Calculated properties

1. Ti₆BN₃ in P2₁/m: r2SCAN minimum titanium–nitrogen bond distance d_min 2.02 Å, minimum titanium–boron bond distance d_min 2.25 Å
2. KTaSi₃O₉ in P-6c2: r2SCAN minimum silicon–oxygen bond distance d_min 1.61 Å, minimum tantalum–oxygen bond distance d_min 1.97 Å, minimum potassium–oxygen bond distance d_min 2.88 Å
3. CoVO₄ in Cmcm: r2SCAN+U minimum vanadium–oxygen bond distance d_min 1.65 Å, minimum cobalt–oxygen bond distance d_min 1.88 Å
4. Na3Tl3SrI8 in R-3m: r2SCAN+rVV10 minimum sodium–iodine bond distance d_min 3.21 Å, minimum strontium–iodine bond distance d_min 3.28 Å, minimum thallium–iodine bond distance d_min 3.47 Å